DFT results

r2SCAN+rVV10 gives the (112̄0) face of rhombohedral CdIn₄As₄Se (space group R3m, #160) a valence band maximum below the vacuum level of 5.22 eV.
r2SCAN+rVV10 gives orthorhombic ZnAl₂SiN₄ (space group Pmn2₁, #31) a bulk modulus B0 of 215 GPa.
DFT (r2SCAN) gives orthorhombic Sc₂HfGe₃ (space group Cmcm, #63) a cell volume per atom of 18.7 A^3/atom.
DFT (r2SCAN) predicts that triclinic Ag₁₅Cu₈Hg(PO₄)₈ (space group P1, #1) has a ΔEf of -1.25 eV/atom.
DFT (r2SCAN) predicts that Rb2Zr4O3N3 (space group P3m1) has a rigidity modulus of 78 GPa and an elastic modulus of 197 GPa.
DFT (r2SCAN) predicts that the (102) surface of LaNi2Ir3 (space group Amm2) (no spin) has a surface formation energy of 1.95 J/m².
RPBE predicts that the (107) surface of Nd3Ni4As4 (space group Immm) has a COOH adsorption energy using the revised PBE functional of Hammer, Hansen and Nørskov of -1.53 eV, a HCOO adsorption energy using the revised PBE functional of Hammer, Hansen and Nørskov of -2.36 eV and an E_ads(COOH) − E_ads(HCOO) (RPBE) of 0.83 eV.
DFT (r2SCAN) predicts that the (110) surface of Pt5Si3 (space group Pbam) (remark: perhaps lowered by a distortion) has a surface formation energy of 1.27 J/m².
r2SCAN+rVV10 gives TlGeCl3 (space group P212121) a bulk modulus B0 of 15 GPa.
DFT (r2SCAN) gives orthorhombic TaIrB (space group Pnma, #62) a ΔEf of -0.65 eV/atom.
hybrid DFT (HSE06) gives orthorhombic ZrSn₃O₈ (space group Pmn2₁, #31) a computed Eg (direct) of 3.15 eV and a computed Eg (with SOC) of 3.15 eV.
DFT (r2SCAN) predicts that the (001) face of tetragonal Sc₂HfN₃ (space group I4/mmm, #139) has a surface formation energy of 1.50 J/m².
r2SCAN+rVV10 gives rhombohedral MgHf(BO₃)₂ (space group R3̄, #148) a computed bandgap energy of 5.52 eV.
r2SCAN+rVV10 predicts that triclinic In₈SiAs₇HS₃₁ (space group P1, #1) (spin polarization neglected) has a cell volume per atom of 25.3 A^3/atom.
r2SCAN+U predicts that monoclinic KCr₂O₄ (space group P2₁/m, #11) has a rigidity modulus of 40 GPa and an elastic modulus of 103 GPa.
an optimally tuned hybrid (PBE-based) gives monoclinic InNHF (space group P2₁, #4) a tuned fraction of short-range exact exchange of 25.6 % and a spatial spread of the Wannier orbital on which the hybrid functional is tuned of 1.70 Å².
GW (G0W0 from r2SCAN) gives monoclinic LaTaO₄ (space group C2/c, #15) (start: r²SCAN) a computed bandgap energy of 6.20 eV.
a learned potential, on slabs that it relaxed and DFT didn't gives Cs2ZnTe2 (space group Ibam) an area-weighted surface energy of the Wulff shape (MLIP-relaxed slabs, no DFT relaxation) of 0.23 J/m², a fractional contribution of the dominant facet family to the Wulff surface area, using MLFF-relaxed rather than DFT-relaxed slabs of 32 %, a flatness of the equilibrium crystal shape from slabs relaxed with a machine-learning potential rather than DFT of 1.21, an elongation of the equilibrium crystal shape from slabs relaxed with a machine-learned potential rather than DFT of 1.49 and an equilibrium morphology sphericity (slabs optimised by ML potential, not by DFT) of 0.88.
r2SCAN+U+rVV10 gives monoclinic TiGe₂F₈ (space group C2/c, #15) a bulk modulus B0 of 21 GPa.
DFT (r2SCAN) gives hexagonal Sc₂TaC₂Br (space group P6̄m2, #187) a rigidity modulus of 93 GPa and an elastic modulus of 228 GPa.
hybrid DFT (HSE06) predicts that monoclinic MgCd₂O₃ (space group C2/m, #12) has a computed bandgap energy of 1.85 eV.
DFT (r2SCAN) predicts that the (311) surface of LiMg2Ni (space group Fm-3m) (no spin) has an electron work function of 3.14 eV.
DFT (r2SCAN) gives tetragonal MgRe₂Al (space group P4mm, #99) a ΔEf of -0.10 eV/atom.
DFT (r2SCAN) predicts that IrGe2 (space group Cmce) has a bulk modulus B0 of 168 GPa.
r2SCAN+rVV10 predicts that hexagonal CaAlSbTe (space group P6₃mc, #186) has a magnetization M of 0.00 μ_B/atom.
r2SCAN+rVV10 predicts that CoAsTe (space group P213) has a theoretical density of 8.18 g cm⁻³, a formation energy ΔEcp relative to the most competing phases of 30 meV/atom and an atomization energy per atom of 3.74 eV/atom.
DFT (r2SCAN) predicts that triclinic Ni₃Al₉O₁₆ (space group P1, #1) has a ΔEf of -2.79 eV/atom.
DFT (r2SCAN) gives trigonal SnTc₂Br₆ (space group P3, #143) a theoretical density of 5.07 g cm⁻³, a formation energy ΔEcp relative to the most competing phases of 239 meV/atom and an atomization energy per atom of 3.01 eV/atom.
HSE06+D3 gives orthorhombic Sr₁₁CdSn₁₂O₂₄ (space group Amm2, #38) a cell volume per atom of 19.7 A^3/atom.
DFT (r2SCAN) predicts that the (114) face of tetragonal Fe₂Co₄Pt₉Al (space group P4/mmm, #123) (remark: on (114), with the saddle 0.15 eV below the gas) has a r2SCAN activation energy for H₂O dissociation from the gas phase of 0.00 eV.
r2SCAN+rVV10 predicts that the (101̄1) face of hexagonal RaTiO₃ (space group P6₃/mmc, #194) (remark: may be polar) has a surface formation energy of 1.49 J/m².
DFT (r2SCAN) predicts that LiAgSe (space group F-43m) has a bulk modulus B0 of 49 GPa.